First-principles data

crystal  space group  system  functional  net magnetization [μB/atom]
Sc-V-Au compound ScVAu₄  #123  (101) facet, 12.8-Å-thick slab  GGA-PBEsol  0.35
RhPtPd4  -  (001) film, about 13 Å thick (on the ordered crystal's own axes), with Ni for the outermost Pd  r²SCAN  0.67